Computed values

formula	space group	case	method	ρ0λ along c [10⁻¹⁶ Ω m²]
NbSiAs	P4/nmm	-	GGA-PBEsol	60.96
tetragonal TiRuPtSi₂	I-4m2, tetragonal	on the lattice of ZrRuPtSi2	GGA-PBEsol	9.070